Calculated properties

With HISS, we obtain for the (100) facet of YRh2GaSi (yttrium rhodium gallium silicide) (space group P4/nmm) (6.1 Å film) (remark: doubtful: it includes the strain energy of another functional's geometry) a surface formation energy of 1.66 J/m^2. With BEEF-vdW, we obtain for Te-site As (As(Te)) (next to 1 Cd and 3 Hg) in ordered Cd0.6Hg0.4Se0.2Te0.8 (space group R3m) (1 in 16) a ΔE_sub of 1.00 eV. With r2SCAN+D3(BJ), we obtain for a two-dimensional crystal of TiSn4Se10 (titanium tin selenide) (space group C2/m) (1 layer) a cleaving energy of 0.31 J/m^2. Calculations on the (010) facet of Ba3MoO6 (barium molybdenum oxide) (space group C2/m) (6.0 Å film) with HSE06 yield a surface formation energy of 0.50 J/m^2. With PBEsol, we obtain for the (11-20) facet of HfV3In2C2 (hafnium vanadium indium carbide) (space group P3m1) (7.6 Å film) a mean density of states in a window of roughly ±0.2 eV centred on EF of 0.676 states/eV per atom. Calculations on the (11-20) surface of Mg2HgZnTe4 (space group P3m1) (9.0 Å film) with HSEsol yield an electron affinity (EA) of 3.62 eV. With HSE06, we obtain for the (110) facet of MnNi2Ga3 intermetallic (space group P4/mmm) (7.7 Å film) a magnetic moment per atom of 0.58 μB/atom. Calculations on a neutral Sr vacancy (V(Sr)) in SrGeN2 (space group P2_1/c) (32-atom cell) with PBEsol yield a total magnetization of the cell of 2 μ_B and a maximum site-projected spin moment of 0.411 μ_B. With r2SCAN, we obtain for Lu5ScRu4Al2 (space group I4/mmm) a formation energy of -0.53 eV/atom. Calculations on Ta2Ir5RuSi4 (tantalum iridium ruthenium silicide) (space group I4/mmm) with rev-vdW-DF2 (remark: doubtful: the average over energy may be far from the value at the Fermi level itself, and can even change the other way) yield a mean density of states in a window of roughly ±0.4 eV centred on EF of 0.495 states/eV per atom. With r2SCAN, we obtain for a neutral In-on-Cu antisite in LiCuIn2S4 (space group I-4) (40-atom cell, from the pure elements) an energy of formation of 1.65 eV. Calculations on BaPtGaSn2 intermetallic (space group I4mm) with PBEsol yield a formation energy of -0.74 eV/atom. Calculations on the neutral Ti self-interstitial (Ti(i)) in Ti2Se3 (titanium selenide) (space group P2_1/m) (30-atom cell) with HISS yield a mean density of states in a window of roughly ±0.4 eV centred on EF of 0.296 states/eV per atom. With HSE06, we obtain for FrZnI3 (francium zinc iodide) (space group Cmc2_1) a formation energy of -1.20 eV/atom. With r2SCAN+rVV10, we obtain for Cl-site Se (Se(Cl)) in SnClI (space group Pnma) (1 in 8) an a of 8.592 angstrom, a b-axis lattice constant of 4.349 angstrom, a lattice constant c of 10.21 angstrom, a mean distance between the dopant and its 3 nearest neighbours of 2.798 angstrom and a per-atom volume change ΔV/V0 of 0.524 %. With r2SCAN, we obtain for TlHf2C MAX phase an a of 3.333 angstrom and a lattice constant c of 14.76 angstrom. In experiments on it, a = 3.32, c = 14.63 Å (Cr2AlC type (H-phase)).